DFT results

* TaMo4Se10 in P1, V substituting for Mo (site 3 of 4), 1 in 8: r2SCAN+D3(BJ) density of states within about 0.4 eV of the Fermi level 0.347 states/eV per atom, spin polarisation near the Fermi level 6.35 %, net spin moment of the cell 1.138 μB, largest spin moment on one atom 1.055 μB